{"formula": "HfZrNb2Ge2", "sg": "I4mm", "xc": "LDA", "V/N [A^3/atom]": 17.5}
{"formula": "Ba2CaSeO6", "sg": "Fm-3m", "xc": "PBEsol", "V/N [A^3/atom]": 13.6}
{"formula": "monoclinic Ag2HgGeTe2Se2", "sg": "C2", "xc": "PBEsol", "V/N [A^3/atom]": 28.3}
{"formula": "cubic PdInSn", "sg": "F-43m", "xc": "r²SCAN", "V/N [A^3/atom]": 22.1}
{"formula": "rhombohedral K3Ag3P2", "sg": "R-3m", "xc": "MACE-MPA-0 (machine-learned potential)", "V/N [A^3/atom]": 27.3}
{"formula": "hexagonal Ru3Ni3Ge2Si", "sg": "P-62m", "xc": "r²SCAN", "V/N [A^3/atom]": 12.4}
{"formula": "trigonal B4P2AsSb", "sg": "P3m1", "xc": "GFN1-xTB (tight binding)", "V/N [A^3/atom]": 13.4}
{"formula": "rhombohedral SrCaMgN6C6O6", "sg": "R3", "xc": "PBEsol", "V/N [A^3/atom]": 10.2}